First-principles data

crystal; case; theory; remark; net sheet charge density of the lower Mo (Bader partitioning) [e/nm²]; net charge per unit area of the W2N from Bader analysis [e/nm²]; areal Bader charge density of the top Mo [e/nm²]
the bcc Mo(110) / about 10 Å of melt-quenched W2N / bcc Mo(110) junction; the lowest in energy of 3 small samples, listed from the bottom up, close-packed rows parallel; DFT (r2SCAN); "a learned potential made the glass; the film has reacted with the leads"; 5.0; -8.7; 3.7